Simulation summary

We ran harmonic transition-state theory on RPBE//rev-vdW-DF2 on the reaction Mo(C6H6)* → Mo(cyclo[CCHCHCHCHCH])* + H* on Si-terminated tetragonal MoSi2(112) precovered with 9.7 Si per nm² (slab cell with a surface area of 1.24 nm²) (remark: the surface itself rearranges; the layer rearranges into a lower form than its reference; the layer has a lower arrangement that the search missed; the barrier may be far too high, as the path may not begin at the reactant's lowest pose; counts from the reactant's rearranged layer; the top may be too high, as its layer is in a higher form than the reactant's; the barrier may be too low, as DFT didn't follow the whole path) and found that its lg(k_fwd/s⁻¹) at 200 °C is -1.0, its lg(k_fwd/s⁻¹) at 300 °C is 1.7, its lg(k_fwd/s⁻¹) at 400 °C is 3.6 and its common logarithm of the rate constant of the back reaction in s⁻¹ per site, at 300 °C and unit coverages is 1.2.

We ran harmonic transition-state theory on RPBE//rev-vdW-DF2 on SiF3I* → SiF3* + I* on the Si-terminated NiSi2(111) surface (remark: the reactant is unbound in this method, so this means little) and found that its lg(k_fwd/s⁻¹) at 200 °C is 5.8, its lg(k_fwd/s⁻¹) at 300 °C is 7.0 and its lg(k_fwd/s⁻¹) at 400 °C is 7.7.

When the reaction IrCp(CO)2* → IrCp(CO)* + CO* on Al/Ir-terminated IrAl(110) is calculated with harmonic transition-state theory on RPBE//rev-vdW-DF2, the lg(k_fwd/s⁻¹) at 200 °C is 10.7, the lg(k_fwd/s⁻¹) at 300 °C is 11.1, the lg(k_fwd/s⁻¹) at 400 °C is 11.4, the common logarithm of the rate constant of the back reaction in s⁻¹ per site, at 300 °C and unit coverages is 3.8 and the log₁₀ of the surface reaction probability per collision from the gas phase at 300 °C is 0.0.

When the formation of RuO* and chd* from RuO(chd)* on the Ru(10-15) facet (chd: 1,3-cyclohexadiene) is calculated with harmonic transition-state theory on RPBE//rev-vdW-DF2, the lg(k_fwd/s⁻¹) at 200 °C is 8.9, the lg(k_fwd/s⁻¹) at 300 °C is 9.7, the lg(k_fwd/s⁻¹) at 400 °C is 10.2 and the common logarithm of the rate constant of the back reaction in s⁻¹ per site, at 300 °C and unit coverages is 3.9.

When the reaction SiBr2I* → SiBr2* + I* on Si-terminated ZrSi2(021) (axes c < a < b) is calculated with harmonic transition-state theory on optB88-vdW//rev-vdW-DF2 (remark: the same calculation in rev-vdW-DF2 missed its lab check on barriers), the lg(k_fwd/s⁻¹) at 200 °C is 12.2, the lg(k_fwd/s⁻¹) at 300 °C is 12.2, the lg(k_fwd/s⁻¹) at 400 °C is 12.2 and the common logarithm of the rate constant of the back reaction in s⁻¹ per site, at 300 °C and unit coverages is 4.7.

We ran harmonic transition-state theory on r2SCAN+rVV10//rev-vdW-DF2 on the reaction cyclo[C(CH2CH3)(O)CHCHCHCHCH]* → PhEt* + O* on Mo(321) (PhEt: ethylbenzene) (remark: the same calculation in rev-vdW-DF2 missed its lab check on barriers) and found that its lg(k_fwd/s⁻¹) at 200 °C is 9.3, its lg(k_fwd/s⁻¹) at 300 °C is 9.9, its lg(k_fwd/s⁻¹) at 400 °C is 10.3 and its common logarithm of the rate constant of the back reaction in s⁻¹ per site, at 300 °C and unit coverages is -5.1.

We ran harmonic transition-state theory on RPBE//rev-vdW-DF2 on the formation of OH* and adsorbed atomic carbon from COH* on silicon-terminated PtSi(011) in the b < a < c cell setting (remark: the surface itself rearranges) and found that its lg(k_fwd/s⁻¹) at 200 °C is -3.3, its lg(k_fwd/s⁻¹) at 300 °C is -0.5 and its lg(k_fwd/s⁻¹) at 400 °C is 1.5.

When Al(CH3CH(CH2)CH3)2(Me-amd)* → Al(CH3CH(CH2)CH3)2* + Me-amd* on the Al/Co-terminated CoAl(110) surface (Me-amd: N,N'-dimethylacetamidinate) is calculated with harmonic transition-state theory on RPBE//rev-vdW-DF2 (remark: the program warned about an electronic state; the reactant is unbound in this method, so this means little), the lg(k_fwd/s⁻¹) at 200 °C is 11.6, the lg(k_fwd/s⁻¹) at 300 °C is 11.9 and the lg(k_fwd/s⁻¹) at 400 °C is 12.0.

When the reaction of adsorbed Cp with adsorbed atomic O to form adsorbed cyclo[CCHCHCHCH] and adsorbed OH on W(110) is calculated with harmonic transition-state theory on r2SCAN+rVV10//rev-vdW-DF2 (remark: the same calculation in rev-vdW-DF2 missed its lab check on barriers), the log₁₀(k_1/s⁻¹), forward step, per site with θ = 1 for each adsorbed reactant, T = 200 °C is -2.0, the log₁₀(k_1/s⁻¹), forward step, per site with θ = 1 for each adsorbed reactant, T = 300 °C is 0.6, the log₁₀(k_1/s⁻¹), forward step, per site with θ = 1 for each adsorbed reactant, T = 400 °C is 2.5 and the common logarithm of the rate constant of the back reaction in s⁻¹ per site, at 300 °C and unit coverages is 9.0.

We ran harmonic transition-state theory on RPBE//rev-vdW-DF2 on the reaction AlHCl* → AlH* + Cl* on Al/Rh-terminated RhAl(110) (remark: a bond is so stretched that an adsorbate may be little more than its pieces) and found that its lg(k_fwd/s⁻¹) at 200 °C is 1.6, its lg(k_fwd/s⁻¹) at 300 °C is 3.5 and its lg(k_fwd/s⁻¹) at 400 °C is 4.8.

We ran harmonic transition-state theory on optB88-vdW//rev-vdW-DF2 on SiH2F* → SiHF* + H* on the Si-terminated NbSi2(10-12) surface (remark: the same calculation in rev-vdW-DF2 missed its lab check on barriers; further bonds break past the saddle) and found that its lg(k_fwd/s⁻¹) at 200 °C is 10.5, its lg(k_fwd/s⁻¹) at 300 °C is 11.0 and its lg(k_fwd/s⁻¹) at 400 °C is 11.3.

When the loss of CH3O from Al(CH3CH(CH2)CH3)(CH3O)* to give Al(CH3CH(CH2)CH3)* and CH3O* on the Al-terminated (110) surface of Al3Ta is calculated with harmonic transition-state theory on rev-vdW-DF2 (remark: this method missed its lab check on barriers), the lg(k_fwd/s⁻¹) at 200 °C is 3.6, the lg(k_fwd/s⁻¹) at 300 °C is 5.1, the lg(k_fwd/s⁻¹) at 400 °C is 6.1 and the common logarithm of the rate constant of the back reaction in s⁻¹ per site, at 300 °C and unit coverages is 10.4.

We ran harmonic transition-state theory on rev-vdW-DF2 on the reaction SiCl3I* → SiCl3* + I* on Si-terminated TaSi2(10-12) (remark: this method missed its lab check on barriers) and found that its lg(k_fwd/s⁻¹) at 200 °C is 10.4, its lg(k_fwd/s⁻¹) at 300 °C is 10.8, its lg(k_fwd/s⁻¹) at 400 °C is 11.1 and its log₁₀ of the surface reaction probability per collision from the gas phase at 300 °C is -2.1.

We ran harmonic transition-state theory on r2SCAN+rVV10//rev-vdW-DF2 on CH3N* → CH3* + N* on the Si-terminated Mo5Si3(110) surface (remark: the same calculation in rev-vdW-DF2 missed its lab check on barriers) and found that its lg(k_fwd/s⁻¹) at 200 °C is -11.2, its lg(k_fwd/s⁻¹) at 300 °C is -6.8, its lg(k_fwd/s⁻¹) at 400 °C is -3.8 and its common logarithm of the rate constant of the back reaction in s⁻¹ per site, at 300 °C and unit coverages is -6.5.

When CH2C(O)O* dissociation into CH2* and CO2* on Cu(111) is calculated with harmonic transition-state theory on RPBE//rev-vdW-DF2, the lg(k_fwd/s⁻¹) at 200 °C is 6.4, the lg(k_fwd/s⁻¹) at 300 °C is 7.8, the lg(k_fwd/s⁻¹) at 400 °C is 8.8 and the common logarithm of the rate constant of the back reaction in s⁻¹ per site, at 300 °C and unit coverages is 3.2.

When the reaction O2* → 2 O* on Al/Sc-terminated Al3Sc(111) is calculated with harmonic transition-state theory on r2SCAN+rVV10//rev-vdW-DF2 (remark: the same calculation in rev-vdW-DF2 missed its lab check on barriers; it probably has a faster way to split), the lg(k_fwd/s⁻¹) at 200 °C is 12.8, the lg(k_fwd/s⁻¹) at 300 °C is 12.8, the lg(k_fwd/s⁻¹) at 400 °C is 12.8, the common logarithm of the rate constant of the back reaction in s⁻¹ per site, at 300 °C and unit coverages is -37.8 and the log₁₀ of the surface reaction probability per collision from the gas phase at 300 °C is 0.0.

When the surface reaction SiCl3N(CH3)2* → SiCl2N(CH3)2* + Cl* on the Ni-terminated δ-Ni2Si(100) surface (axes b < a < c) is calculated with harmonic transition-state theory on optB88-vdW//rev-vdW-DF2 (remark: the same calculation in rev-vdW-DF2 missed its lab check on barriers), the lg(k_fwd/s⁻¹) at 200 °C is 8.4, the lg(k_fwd/s⁻¹) at 300 °C is 9.1, the lg(k_fwd/s⁻¹) at 400 °C is 9.6, the common logarithm of the rate constant of the back reaction in s⁻¹ per site, at 300 °C and unit coverages is 0.4 and the log₁₀ of the surface reaction probability per collision from the gas phase at 300 °C is 0.0.

When the reaction Rh(acac)(CO)2* → Rh(CH3C(O)CHC(CH2)O)(CO)2* + H* on Rh(111) (acac: acetylacetonate) is calculated with harmonic transition-state theory on r2SCAN+rVV10//rev-vdW-DF2 (remark: the same calculation in rev-vdW-DF2 missed its lab check on barriers; the slab's lower magnetic state isn't used), the lg(k_fwd/s⁻¹) at 200 °C is 10.7, the lg(k_fwd/s⁻¹) at 300 °C is 11.1, the lg(k_fwd/s⁻¹) at 400 °C is 11.4, the common logarithm of the rate constant of the back reaction in s⁻¹ per site, at 300 °C and unit coverages is 5.7 and the log₁₀ of the surface reaction probability per collision from the gas phase at 300 °C is 0.0.

When H transfer from adsorbed Hacac to the Ir(211) surface to form adsorbed acetylacetonate (Hacac: acetylacetone (enol), acac: acetylacetonate) is calculated with harmonic transition-state theory on r2SCAN+rVV10//rev-vdW-DF2 (remark: the same calculation in rev-vdW-DF2 missed its lab check on barriers), the lg(k_fwd/s⁻¹) at 200 °C is 7.1, the lg(k_fwd/s⁻¹) at 300 °C is 8.2, the lg(k_fwd/s⁻¹) at 400 °C is 8.9, the common logarithm of the rate constant of the back reaction in s⁻¹ per site, at 300 °C and unit coverages is 0.9 and the log₁₀ of the surface reaction probability per collision from the gas phase at 300 °C is 0.0.

When the reaction SiH3SiH2SiH2* → SiH2SiH2* + SiH3* on Ni/Si-terminated NiSi(111) is calculated with harmonic transition-state theory on optB88-vdW//rev-vdW-DF2 (remark: the same calculation in rev-vdW-DF2 missed its lab check on barriers), the lg(k_fwd/s⁻¹) at 200 °C is 4.5, the lg(k_fwd/s⁻¹) at 300 °C is 5.8, the lg(k_fwd/s⁻¹) at 400 °C is 6.6 and the common logarithm of the rate constant of the back reaction in s⁻¹ per site, at 300 °C and unit coverages is -3.4.

When the reaction Ti(N(CH3)2)2(C2H5)Cl* → Ti(N(CH3)2)2(C2H4)Cl* + H* on Al-terminated γ-TiAl(110) is calculated with harmonic transition-state theory on r2SCAN+rVV10//rev-vdW-DF2 (remark: the same calculation in rev-vdW-DF2 missed its lab check on barriers; the slab's lower magnetic state isn't used; further bonds break past the saddle), the lg(k_fwd/s⁻¹) at 200 °C is 7.0, the lg(k_fwd/s⁻¹) at 300 °C is 7.9, the lg(k_fwd/s⁻¹) at 400 °C is 8.6 and the common logarithm of the rate constant of the back reaction in s⁻¹ per site, at 300 °C and unit coverages is 8.1.

When the reaction star-C4* → CCC* + C* on Ru/Si-terminated CsCl-type RuSi(110) (star-C4: three bare carbon atoms around a fourth) is calculated with harmonic transition-state theory on optB88-vdW//rev-vdW-DF2 (remark: the same calculation in rev-vdW-DF2 missed its lab check on barriers), the lg(k_fwd/s⁻¹) at 200 °C is 1.0, the lg(k_fwd/s⁻¹) at 300 °C is 3.2, the lg(k_fwd/s⁻¹) at 400 °C is 4.8 and the common logarithm of the rate constant of the back reaction in s⁻¹ per site, at 300 °C and unit coverages is 2.6.

When the conversion of Al(N(CH3)2)2* and NiCl2* into Al(N(CH3)2)2Cl* and NiCl* on aluminum/nickel-terminated NiAl(110) is calculated with harmonic transition-state theory on rev-vdW-DF2 (remark: this method missed its lab check on barriers; a lower minimum lies just before the saddle), the log₁₀(k_1/s⁻¹), forward step, per site with θ = 1 for each adsorbed reactant, T = 200 °C is 13.0, the log₁₀(k_1/s⁻¹), forward step, per site with θ = 1 for each adsorbed reactant, T = 300 °C is 13.1 and the log₁₀(k_1/s⁻¹), forward step, per site with θ = 1 for each adsorbed reactant, T = 400 °C is 13.1.

When the reaction Mo(N(CH3)2)3(NH3)* → Mo(N(CH3)2)3* + NH3* on Mo/N-terminated β-Mo2N(001) is calculated with harmonic transition-state theory on r2SCAN+rVV10//rev-vdW-DF2 (remark: the same calculation in rev-vdW-DF2 missed its lab check on barriers), the lg(k_fwd/s⁻¹) at 200 °C is 4.8, the lg(k_fwd/s⁻¹) at 300 °C is 6.3 and the lg(k_fwd/s⁻¹) at 400 °C is 7.3.